Calculated properties

When SrLa<sub>3</sub>Cr<sub>4</sub>O<sub>12</sub> (strontium lanthanum chromium oxide) (Cm) is calculated with r2SCAN+U, the highest spin moment in any atom-centred sphere is 2.21 μ_B.
When ZrMn<sub>6</sub>Ga<sub>6</sub> intermetallic (Imm2) is calculated with r²SCAN, the highest spin moment in any atom-centred sphere is 3.26 μ_B and the relative energy of the lowest-lying non-altermagnetic spin structure (lowest altermagnet taken as zero) is -53 meV per magnetic atom.
We ran r2SCAN+rVV10 on monoclinic La₂Rb₂Se₆U (C2/m, no. 12) and found that its highest spin moment in any atom-centred sphere is 2.00 μ_B.
We ran r²SCAN on Ag<sub>2</sub>Ru<sub>2</sub>O<sub>7</sub> (silver ruthenium oxide) (C2/m) and found that its highest spin moment in any atom-centred sphere is 0.57 μ_B.
We ran r2SCAN+U on Tl<sub>2</sub>Cu<sub>3</sub>PdF<sub>12</sub> (thallium copper palladium fluoride) (C2) and found that its highest spin moment in any atom-centred sphere is 0.81 μ_B.
When Co2VTe6 (C2/m) is calculated with r2SCAN+rVV10, the highest spin moment in any atom-centred sphere is 1.43 μ_B.
When NaAc<sub>3</sub>Co<sub>2</sub>O<sub>9</sub> (sodium actinium cobalt oxide) (P321) is calculated with r2SCAN+U, the highest spin moment in any atom-centred sphere is 1.03 μ_B and the relative energy of the lowest-lying non-altermagnetic spin structure (lowest altermagnet taken as zero) is -8.7 meV per magnetic atom.
We ran r2SCAN+U on SrCoF<sub>4</sub> (strontium cobalt fluoride) (Ama2) and found that its highest spin moment in any atom-centred sphere is 2.60 μ_B and its relative energy of the lowest-lying non-altermagnetic spin structure (lowest altermagnet taken as zero) is -14 meV per magnetic atom.
We ran r2SCAN+rVV10 on Fe<sub>4</sub>Te<sub>3</sub>Se (C2) and found that its highest spin moment in any atom-centred sphere is 3.05 μ_B.
When Sc<sub>3</sub>Mg<sub>2</sub>In<sub>3</sub> intermetallic (Immm) is calculated with r²SCAN, the highest spin moment in any atom-centred sphere is 0.54 μ_B.
We ran r2SCAN+U+rVV10 on TiCl<sub>3</sub> (titanium chloride) (C2/c) and found that its highest spin moment in any atom-centred sphere is 0.83 μ_B.
When Ra<sub>2</sub>NbF<sub>8</sub> (radium niobium fluoride) (Cm) is calculated with r²SCAN, the highest spin moment in any atom-centred sphere is 0.49 μ_B.
When VRhPdZn intermetallic (P4mm) is calculated with r²SCAN, the highest spin moment in any atom-centred sphere is 1.16 μ_B.
When β-TiBr<sub>3</sub> is calculated with r2SCAN+U+rVV10, the highest spin moment in any atom-centred sphere is 0.80 μ_B and the relative energy of the lowest-lying non-altermagnetic spin structure (lowest altermagnet taken as zero) is -0.2 meV per magnetic atom.
We ran r²SCAN on Sc<sub>6</sub>ZnIn<sub>5</sub> intermetallic (Cmmm) and found that its highest spin moment in any atom-centred sphere is 0.32 μ_B.
When TlGdSe<sub>2</sub> (thallium gadolinium selenide) (R-3m) is calculated with r2SCAN+rVV10, the highest spin moment in any atom-centred sphere is 6.99 μ_B.